At the PBEsol+DMFT level, Mg₄CoSTe₄ (space group I4̄) shows a largest long-lived d-shell local moment in the paramagnetic state of 2.870 μB and a highest instantaneous on-site magnetic moment of the d electrons of 2.901 μB.

At the PBEsol+DMFT level, FeNi₆Ge (space group P4/mmm) (+1.6% axial strain along [001] at fixed cross-section) shows a largest long-lived d-shell local moment in the paramagnetic state of 2.600 μB and a highest instantaneous on-site magnetic moment of the d electrons of 2.806 μB.

According to PBEsol+DMFT, CoPdFe (space group Imm2) has a largest long-lived d-shell local moment in the paramagnetic state of 2.438 μB and a highest instantaneous on-site magnetic moment of the d electrons of 2.711 μB.

At the PBEsol+DMFT level, CoCu₄In (space group F4̄3m) (ε_biax = -0.8% in the (001) plane) (remark: doubtful: the result may have an error that comes from the set-up or the analysis) shows a largest long-lived d-shell local moment in the paramagnetic state of 1.421 μB, a highest instantaneous on-site magnetic moment of the d electrons of 1.774 μB and a quasi-particle mass in units of the bare band mass of 4.212.

At the PBEsol+DMFT level, Sc₄RuAg₃ (space group P4/mmm) shows a largest long-lived d-shell local moment in the paramagnetic state of 0.000 μB, a highest instantaneous on-site magnetic moment of the d electrons of 1.438 μB and a quasi-particle mass in units of the bare band mass of 1.008.

At the PBEsol+DMFT level, MnMo (space group P4/nmm) (remark: not the ground state) shows a largest long-lived d-shell local moment in the paramagnetic state of 1.330 μB, a highest instantaneous on-site magnetic moment of the d electrons of 2.349 μB and a quasi-particle mass in units of the bare band mass of 2.595.

According to PBEsol+DMFT, ScNi₂Cd (space group Fm3̄m) has a largest long-lived d-shell local moment in the paramagnetic state of 0.096 μB, a highest instantaneous on-site magnetic moment of the d electrons of 0.965 μB and a quasi-particle mass in units of the bare band mass of 1.266.

According to PBEsol+DMFT, FeCo2Ni (space group I-4m2) has a largest long-lived d-shell local moment in the paramagnetic state of 1.955 μB and a highest instantaneous on-site magnetic moment of the d electrons of 2.439 μB.